Calculated properties

When an ordered monolayer of the alcohol C8H18O (R-OH → RO* + ½ H2, R = octyl) on clean molybdenum (110) surface (4.09 × 10¹⁴ molecules/cm², 2 per cell) is calculated with BEEF-vdW on rev-vdW-DF2 geometries (remark: not checked against measurements), the energy of reaction per attached molecule starting from the unfunctionalised substrate and the gas (negative if downhill) is -1.90 eV and the work function of the surface without the monolayer is 4.80 eV.
When the F-43m phase of BP with S-for-P substitution at 6.25% of the P positions (doping level 2.7×10²¹ cm⁻³) (neutral dopants in a periodic supercell, undoped r2SCAN lattice parameters) is calculated with DFT-r2SCAN (remark: not checked against measurements), the change in Fermi level penetration into the conduction band caused by the spin–orbit interaction (undoped host, rigid-band model, matched electron concentration) is 0.000 eV.
We ran r2SCAN+rVV10 on the band of the antisymmetric Si-O stretch of OH bonded to Si (one mode per cell) on amorphous SiO₂ slab terminated with 2.1 O-Si(CH3)3 and 2.1 OH per nm² of surface (cell area 1.5 nm²) (remark: one small patch, and a learned potential made the glass) and found that its bond length averaged over the stretching bonds is 1.601 angstrom, its Cartesian force constant of the bonded pair projected onto the bond axis is 30.4 eV/Å² and its relative contribution of the named vibration to the band is 76 %.
We ran rev-vdW-DF2 on the band of the bend of SiH bonded to Ge and two Si (2 modes per cell) at the reacting site after the step AsH3(g) → AsH2* + H* (at two bonded surface atoms (bare Ge and bare Ge)) on Si(110) surface with all other sites capped by H (cell area 1.3 nm²) (remark: not checked against measurements; the product may have lower forms) and found that its absolute IR intensity A per cell (E-field perpendicular to the surface) is 1.5 km/mol.
When the recoil ejection of O from the surface of rearranged form of amorphous HfO2 with F (kick along the outward normal to the O atom, which has 2 O-Hf bonds to the surface and lies 2.49 Å below the highest atom, 1.19 nm² cell at 0 K, one trajectory after a recoil of 13.32 eV) is calculated with r2SCAN molecular dynamics (remark: a learned potential made the glass), the atomic-sphere magnetic moment of the O at t = 45.45 fs is 1.32 Bohr magnetons and the atomic-sphere magnetic moment of the O at t = 56.44 fs is 1.36 Bohr magnetons.
We ran LAK on r2SCAN geometries on an H atom (neighbours Ga at 1.63 Å (which has 3 O), In at 1.87 Å (4 O); nearest O at 2.48 and 2.66 Å) at interstitial H (charge -1; as H on metal; nearest metals Ga at 1.6 Å, In at 1.9 Å, Ga at 2.9 Å, Ga at 3.3 Å and In at 3.6 Å) in non-crystalline In-Ga oxide of metal composition In:Ga = 1:2 (remark: such values missed their lab check, which had only other elements; a learned potential made the glass; usually not the lowest form at this charge) and found that its electric quadrupole coupling constant C_Q of the ²H nucleus is 0.078 MHz and its EFG asymmetry parameter η is 0.38.
When gaseous BMe2(acac) (name: (acetylacetonato)dimethylborane) is calculated with CCSD(T)//ωB97X-D3(BJ) (remark: not checked against measurements), the vertical ionization energy is 8.79 eV, the adiabatic IP is 8.11 eV, the vertical electron affinity (VEA) is 0.20 eV, the AEA is 0.62 eV and the VDE of the anion is 0.83 eV.
We ran DFT-HSE06 on a K dopant on an Al site in wurtzite AlN (net magnetization 1 μB (q = -1), 0 μB (q = -2)) (remark: the carrier changes its orbital on the way; from an extrapolated curve; such barriers missed their lab check, and real ones can be far lower) and found that its classical hole capture barrier at charge -2 from the configuration coordinate diagram is 0.69 eV.
We ran RPBE on r2SCAN geometries on Pd diffusion by exchange with a vacancy in AlSc in Pm3̄m, cubic (on the Al sublattice, in a pair with one Al vacancy) (remark: not checked against measurements; the whole cell distorts, so it may depend on the cell's size; an upper bound; activation energies built on it missed their lab check) and found that its 3D migration barrier is 2.45 eV and its highest saddle-point energy for solute jumps, relative to the most stable solute–vacancy pair is 2.17 eV.
We ran r2SCAN+rVV10 on a Mo dopant on a Sb site in stibnite S₃Sb₂ (4c Wyckoff site, 5 S neighbors, mean distance 2.70 Å) and found that its Bader charge of the Mo atom in charge state +3 is 1.69 e, its Bader charge of the Mo atom in charge state +2 is 1.63 e, its Bader charge of the Mo atom in charge state +1 is 1.55 e, its Bader charge of the Mo atom in charge state 0 is 1.42 e and its Bader charge of the Mo atom in charge state -2 is 1.40 e.
We ran r2SCAN with half a core hole on an O atom (of a hydroxyl; neighbours Zn at 2.05 Å (which has 4 O), In at 2.12 Å (5 O); H at 0.967 Å; 0.97 Å from the defect) at interstitial H (charge +1; as a hydroxyl; nearest metals In at 2.5 Å, Zn at 2.6 Å, Zn at 2.8 Å, Ga at 2.9 Å and Zn at 3.2 Å) in reduced-density amorphous InGaZnO₄ (ρ = 5.53 g cm⁻³) (remark: such values missed their lab check; a learned potential made the glass) and found that its O K-edge XANES onset shift (same atom, with defect minus without) is 2.35 eV and its ΔE_centroid (O K-edge XAS, relative to the same atom without the defect) is 1.30 eV.
We ran HSE06 on r2SCAN geometries on an In atom (bonded to 6 O at 2.12 to 2.33 Å) in amorphous mixed oxide of indium, gallium and zinc in the atomic proportions 2:1:2 (pristine, quenched model 5) (remark: such values missed their lab check, which had only other elements; a learned potential made the glass) and found that its C_Q (e²qQ/h) of ¹¹⁵In is -211 MHz.
When an O atom (neighbours Ga at 1.82 Å (which has 4 O), Ga at 1.97 Å (6 O), Ga at 1.98 Å (5 O)) in amorphous Ga2O3 (defect-free, quenched sample 5, 1 eV broadening, energy scale calibrated to ZnO's measured peak) is calculated with r2SCAN with a full core hole (remark: not checked against measurements; a learned potential made the glass), the peak absorption cross section at the oxygen K edge (1st peak out of 4) is 1.11 Mb, the oxygen K-edge photoabsorption cross section at peak 2 of 4 is 0.75 Mb, the photoabsorption cross-section σ at the 3rd of 4 O K-edge peaks is 0.71 Mb and the photoabsorption cross-section σ at O K-edge peak 4 of 4 is 0.36 Mb.
When a Sn dopant on a vanadium site in NV in P6̄m2, hexagonal is calculated with RPBE on r2SCAN geometries (remark: not checked against measurements), the dissolution energy of Sn with elemental bulk Sn and V as reference states is 6.50 eV.
We ran r2SCAN+rVV10 on a tetragonal P4mm KNbO₃(001) ferroelectric capacitor with Ir(001) electrodes under short-circuit boundary conditions (film of 16 cation layers, bottom termination NbO₂, top termination KO, face-centred cubic Ir electrodes matched to the film lattice, ideal abrupt interfaces, single-domain, P directed away from the bottom interface, planes numbered from the bottom interface) (remark: not checked against measurements) and found that its out-of-plane polar cation–anion displacement δ_z in cation plane 13 is 0.15 angstrom, its out-of-plane polar cation–anion displacement δ_z in cation plane 14 is 0.07 angstrom, its out-of-plane polar cation–anion displacement δ_z in cation plane 15 is 0.18 angstrom and its out-of-plane polar cation–anion displacement δ_z in cation plane 16 is -0.25 angstrom.
When a S dopant on a C site complexed with a vanadium dopant on a Si site in 4H-CSi (4H polytype, charge +1, spin 1, on the quasi-cubic site of C and the quasi-cubic site of Si, about C3v symmetry, nucleus: V with 4 C at 1.98 to 2.48 Å and 1 S at 2.31 Å, part of the defect and with the most spin) is calculated with DFT-HSE06 (remark: not checked against measurements), the vanadium-51 quadrupolar coupling C_Q is -1.71 MHz and the EFG asymmetry parameter η is 0.00.
We ran r2SCAN + T-matrix and Boltzmann transport on Cr on B's site in zinc-blende BP in F-43m (charge -1, no free-carrier scattering) (remark: this method missed its lab check on dopants that give free carriers) and found that its defect density threshold for 10% suppression of κ_ph at room temperature is 1.7e+18 cm^-3 and its defect density threshold for 50% suppression of κ_ph at room temperature is 3.8e+19 cm^-3.
When a P-on-In antisite complexed with the In vacancy in zinc-blende InP (charge -1, Cs symmetry, local vibrational mode: the 3rd highest of 10 found about its light atoms) is calculated with HSE06 at r2SCAN's lattice (remark: further local modes may be missing), the harmonic frequency calculated in the 64-atom host supercell with one k-point is 390 cm^-1.
When a Fe dopant on a P site in MoP in P6̄m2, hexagonal is calculated with RPBE on r2SCAN geometries (remark: not checked against measurements), the dissolution energy of Fe with elemental bulk Fe and P as reference states is 2.92 eV.
We ran r2SCAN+rVV10 with HSE06 band edges on interstitial H in Ge4Se3S in P-1 (an ordered alloy) (remark: a lower state may be missing) and found that its (+/−) thermodynamic transition level above the valence band edge is 0.87 eV and its (+/−) thermodynamic transition level below the conduction band edge is 0.59 eV.
When a surface Ti atom (bonded to 5 O and H; 1.7 Å below the adsorbate-free surface's top heavy atom) beside intact adsorbed trisilylamine on hydroxylated (001) face of anatase-phase TiO₂ bearing 4.7 terminal OH groups per square nanometer (adsorbed at an areal density of 0.78/nm²) is calculated with r2SCAN on r2SCAN+rVV10 geometries (remark: the real surface's full reconstruction is left out), the ground-state q_Bader(Ti) is 2.29 e and the Q_Bader of Ti (final state, incl. core-hole charge) is 2.06 e.
When an O atom (neighbours Ga at 1.83 Å (which has 4 O), Ga at 1.94 Å (5 O), Ga at 2.00 Å (5 O)) in non-crystalline Ga-Zn oxide of metal composition Ga:Zn = 1:1 (pristine structure from quench run 1, 1 eV line broadening, absolute energy scale set by the measured peak of ZnO) is calculated with LAK with a full core hole on r2SCAN geometries (remark: not checked against measurements; a learned potential made the glass), the peak absorption cross section at the oxygen K edge (1st peak out of 3) is 1.47 Mb, the oxygen K-edge photoabsorption cross section at peak 2 of 3 is 0.76 Mb and the photoabsorption cross-section σ at the 3rd of 3 O K-edge peaks is 0.49 Mb.
When the reaction of Sn(CH₃)₃F with HF to form Sn(CH₃)₂F₂ and CH₄ in the gas phase is calculated with r2SCAN-D4//ωB97X-D3(BJ) (remark: the same calculation in ωB97M-V missed its lab check on activation energies), the enthalpy of the singlet transition state relative to the separated reactants at 298 K is 46.4 kJ mol⁻¹.
We ran DFT-r2SCAN on an O atom (bonded to 4 Zn; 3.32 Å from the defect) at an O vacancy holding one H (charge -1; as H on metal; the missing O was bonded to 3 Zn; nearest metals Zn at 1.7 Å, Zn at 1.7 Å, Zn at 2.8 Å, Zn at 3.1 Å and In at 3.1 Å) in non-crystalline In-Zn oxide of metal composition In:Zn = 1:2 (remark: not checked against measurements; a learned potential made the glass; it may ionize in a larger cell; metals trap two of the electrons, and in HSE06 such forms are almost never as stable as charge +1; includes a lasting rearrangement of the glass; without the cell's charged background, about 0.2 eV higher per unit of positive charge; with the core hole its sign may differ) and found that its ΔE_B(O 1s, initial state) with respect to the pristine-film O average is -0.38 eV and its initial-state O 1s core-level binding energy shift relative to the same atom in the defect-free structure is -0.28 eV.
We ran TASK on substitutional Al on the Si site near the interface of SiO₂ on the polar faces of Al₀.₂₅Ga₀.₇₅N (5.7 Å inside the a-SiO₂ layer, measured from interface 2 with the N-face (0001̄) of Al₀.₂₅Ga₀.₇₅N, site bonded to 4 O atoms) (remark: one site in one model; one charge is only metastable; the same calculation in HSE06 missed its lab check) and found that its +1/0 CTL relative to the Al₀.₂₅Ga₀.₇₅N VBM is -0.65 eV.
We ran RPBE//rev-vdW-DF2 on Si₂Cl₆(ads) → SiCl₂SiCl₃(ads) + Cl(ads) on Si-terminated CoSi₂(111), acac-precovered at 3.4 nm⁻² (1.49 nm² cell, acac: acetylacetonate) (remark: the surface itself rearranges; the layer rearranges into a lower form than its reference; the layer has a lower arrangement that the search missed; counts from the reactant's rearranged layer; the top may be too high, as its layer is in a higher form than the reactant's; the barrier may be too low, as DFT didn't follow the whole path; the reactant is unbound in this method, so this means little) and found that its activation barrier relative to the adsorbed reactant is 1.87 eV.
We ran DFT-r2SCAN on an In atom (bonded to 5 O; to 6 O without the defect; 3.35 Å from the defect) at an O vacancy holding one H (charge -1; as H on metal; the missing O was bonded to 2 In and 1 Ga; nearest metals Ga at 1.5 Å, In at 2.0 Å, In at 2.6 Å, In at 3.2 Å and Ga at 3.2 Å) in non-crystalline In-Ga oxide of metal composition In:Ga = 2:1 (remark: such values missed their lab check, which had only other elements; a learned potential made the glass; it may ionize in a larger cell; metals trap two of the electrons, and in HSE06 such forms are almost never as stable as charge +1) and found that its C_Q (e²qQ/h) of ¹¹⁵In is 355 MHz and its EFG asymmetry parameter η is 0.46.
When the band of the antisymmetric N-H stretch of hydrogen-bonded NH2 bonded to Si (one mode per cell) at the reacting site before the step N-H* + SiMe3(NMe2) → N-SiMe3* + HNMe2 on amorphous Si3N4 with 4.3 NH2 and 4.3 NH per nm² (1.2 nm² cell) is calculated with r2SCAN+rVV10 (remark: one small patch, and a learned potential made the glass), the bond length averaged over the stretching bonds is 1.007 angstrom, the Cartesian force constant of the bonded pair projected onto the bond axis is 43.2 eV/Å² and the H···N hydrogen bond distance is 2.13 angstrom.
When the polar Pca2₁ phase of HfO₂ with 6.25 cat.% Mg and 12.5 cat.% Ta (cell relaxed to zero stress, single Hf₂₆Ta₄Mg₂O₆₄ SQS, all units switched together via the tetragonal structure) is calculated with HSE06 on r2SCAN+rVV10 geometries (remark: the tetragonal structure is distorted), the calculated bandgap energy (at the transition state) is 5.20 eV.
When O_S substitutional defect at a 30° Shockley partial with Zn core in SZn in F4̄3m, cubic (Burgers vector 1/6⟨112⟩, line along ⟨110⟩, glide plane (111), core structure: glide set, unreconstructed, one defect per 15.2 Å of line) is calculated with HSE06 on r2SCAN geometries (remark: not checked against measurements), the most stable charge state at the dislocation core with the Fermi level at mid-gap is 0.00 e, the lowest-formation-energy charge state in the bulk crystal, E_F at midgap is 0.00 e and the core-site defect level (0/-2) above bulk E_v is 2.34 eV.
When a single Al adatom at a B step (with a triangular microfacet), with Ta in every second site of its edge, of Al(111) is calculated with transition-state theory on PBEsol with r2SCAN+rVV10's prefactor (remark: the same calculation in r2SCAN+rVV10 missed its lab check on barriers; the added element's arrangement is assumed; the prefactor is assumed, and may be tenfold off), the Γ_edge per path for hops along the step foot at 25 °C is 15000 s⁻¹, the Γ_edge per path for hops along the step foot at 100 °C is 680000 s⁻¹, the Γ_edge per path for hops along the step foot at 250 °C is 5.3e+07 s⁻¹ and the Γ_edge per path for hops along the step foot at 400 °C is 5.9e+08 s⁻¹.
When deposition of solid W from gaseous WO₂Cl₂ and CH₃CH(CH₃)OH by WO₂Cl₂ + 3 CH₃CH(CH₃)OH → W + 3 CH₃C(CH₃)O + 2 HCl + 2 H₂O, with all other species gaseous is calculated with ωB97M-V with measured sublimation enthalpies (remark: this method missed its lab check), the enthalpy of reaction at 298 K is 1.59 eV.